At the TASK level, a Si dangling bond (backed by two C and one N) with Al in place of the Si near the interface of nitrided SiO2 on 4H-SiC(11-20) (0.7 Å into the 4H-SiC from interface 2) (remark: one site in one model; one charge is only metastable; the same calculation in HSE06 missed its lab check) shows a defect level (+1/0) above E_V of 4H-SiC of -1.98 eV.